Computed values

Within r²SCAN + T-matrix and Boltzmann transport, Si on Te's site in ZnTe (space group F-43m) (charge -2, no free-carrier scattering, 1e20 defects/cm³, 300 K, relaxation-time approximation) (remark: this method missed its lab check on dopants that give free carriers; the defect's scattering is probably a little low; the change in the bonds probably reaches beyond the atoms calculated) is found to have a phonon frequency at 50% cumulative lattice thermal conductivity of 0.91 THz and a phonon mean free path at 50% cumulative thermal conductivity of 430 nm.
B interstitial migration in hexagonal molybdenum phosphide (MoP) (space group P-6m2) (in the (001) plane, where transport is slowest) was studied in PBEsol + harmonic transition-state theory on rescaled r²SCAN geometries and vibrations (remark: not checked against measurements; most of the impurity would be trapped at vacancies, so a measured diffusivity would be lower), where its log10 of the diffusion coefficient in m²/s at 100 °C equals -32.7, its log10 of the diffusion coefficient in m²/s at 400 °C equals -21.1, its log10 of the diffusion coefficient in m²/s at 800 °C equals -15.7, its activation energy for diffusion from the Arrhenius slope at 400 °C equals 1.94 eV and its log10 D_0 (D_0 in m²/s, T = 400 °C) equals -6.6.
Within DFT-PBEsol, La-doped polar orthorhombic ZrO2 (Pca2₁) with La on 6.25% of cation sites and charge-compensating vacancies on 1.56% of O sites ((111) layer under equibiaxial strain of -1%, one Zr30La2O63 special quasi-random cell, domain-wall-free polarization reversal through the tetragonal phase) (remark: not checked against measurements) is found to have a polarization switching barrier of 44.9 meV per formula unit, a ΔE(reversed − initial), same dopant site occupancy of 38.6 meV per formula unit and a switched charge density along c divided by two (P_s) of 46.5 μC/cm².
Within LAK on r²SCAN geometries, InAs (F-43m) with 6.25% of the In atoms replaced by Ca (1.1×10²¹ cm⁻³) (ordered neutral dopants, r2SCAN+rVV10 lattice parameters of the pristine host, spin-orbit coupling neglected) (remark: not checked against measurements) is found to have a penetration of the Fermi level into the valence band of the impurity-free host with as many holes in a uniform negative background of 0.271 eV.
Within HSE06 on r²SCAN geometries, an In atom (bonded to 5 O at 2.08 to 2.17 Å) in a-In-Ga-O (cation ratio In:Ga = 1:1) (sample 8, generated by quenching, no defect introduced) (remark: such values missed their lab check, which had only other elements; a learned potential made the glass) is found to have a ¹¹⁵In quadrupolar coupling constant C_Q of 180 MHz.
Within TASK on r²SCAN+rVV10 geometries, a shorted TiN/PbZr0.5Ti0.5O3/TiN ferroelectric capacitor (tetragonal P4mm film, all layers (001)-oriented) (16 cation planes thick, ending in (Zr,Ti)O2 below and PbO above, ordered alloy, rock-salt TiN strained to fit the film, abrupt single-domain model, at the top electrode) (remark: the same calculation in r2SCAN+rVV10 missed its lab check; the electrode is strained by up to 5.5%; sensitive to spin; carriers spilled into the film in r2SCAN+rVV10, so barriers and fields reflect a pinned band edge, not the interface; electrons in the film probably pin an interface's barrier; includes any change in the interface's bonding) is found to have an electron barrier change ΔΦ_n upon polarization switching (away from the electrode minus toward it) of -0.45 eV.
a shorted capacitor of polar (Pca21) Hf0.5Zr0.5O2 (001) between Ta-ended TaN(111) electrodes (8 cation planes thick, ordered alloy, rock-salt TaN strained to fit the film, abrupt single-domain model, polarization counted from cubic fluorite, with 1/2 N added for each outermost cation at its top interface, polarized away from the top interface, at the interface that the polarization points toward) was studied in r²SCAN+rVV10 (remark: not checked against measurements; an electrode reconstructed), where its Hf(film)–Ta(electrode) contacts per unit interface area equals 15.1 per nm², its shortest contact distance between film Hf and electrode Ta atoms equals 2.91 Å and its mean contact distance between the film's hafnium and the electrode's tantalum atoms equals 3.35 Å.
Dissolved Re in RuTi (space group Pm-3m) (rich limits set by the pure elements or spontaneous vacancies, ignoring other compounds) was studied in RPBE on r²SCAN geometries (remark: the same calculation in r2SCAN missed its lab check), where its activation energy for Ru-vacancy-mediated diffusion at equilibrium under Ru-rich conditions, referenced to the most stable site equals 6.80 eV and its Ti-rich equilibrium activation enthalpy of diffusion via V_Ru, with its most stable site as the zero of energy equals 5.32 eV.
Si on Al's site next to a vacancy of Al in wurtzite AlN (space group P63mc) (charge -1, spin 1/2, about C1 symmetry, nucleus: N with 4 Al at 1.89 to 1.90 Å, 2.9 Å from the atom with the most spin) was studied in DFT-HSE06, where its a_iso(¹⁴N) equals 4.24 MHz, its axial part b of the ¹⁴N hyperfine interaction (A∥ = a_iso + 2b) equals 1.92 MHz, its ¹⁴N nuclear quadrupole coupling constant equals 0.07 MHz, its net unpaired spin inside the atomic Voronoi polyhedron equals 0.033 electrons, its PAW-sphere s spin population of the atom equals 0.002 electrons and its integrated p spin density inside the atomic PAW sphere equals 0.024 electrons.
Within HSE06 on r²SCAN geometries, a Ga atom (bonded to 5 O; 3.99 Å from the defect) at an O vacancy (charge 0; the missing O was bonded to 4 In; nearest metals In at 1.6 Å, In at 2.2 Å, In at 2.2 Å, In at 2.6 Å and In at 3.6 Å) in a-In-Ga-O (cation ratio In:Ga = 2:1) (remark: such values missed their lab check; a learned potential made the glass) is found to have a gallium-71 quadrupolar coupling C_Q of -29.2 MHz.
Within r²SCAN+rVV10, formerly bare GaN(10-10) after exchanging 6.1 N per nm² for F at 3 F per N (simulation cell with a 0.99 nm² cross-section parallel to the surface) (remark: a rebuilt layer, which a real surface needn't reach; from a provisional projection) is found to have a mean ICOHP for F-Ga pairs where the added F binds to 2 Ga of -4.42 eV and a mean ICOBI per F–Ga bond, added F with 2 Ga neighbours of 0.38.
Within LC-ωPBE-D3(BJ)/SMD//B3LYP-D4, the aqueous cleavage of the Si-Si bond of SiH(SiH3)F-SiH3 (a cluster model of silicon) by OH⁻ (3 further explicit waters, etchant at 1 mol/L, associative path) (remark: this method missed its lab check; the change with temperature is unreliable) is found to have a log10 k (Eyring, per bond, k in s⁻¹, 80 °C, 1 M etchant) of 6.5.